Calculated properties

Calculations on Pt15RuSe16 (Fmmm) with r²SCAN yield a net magnetization of 0.0 μ_B/atom.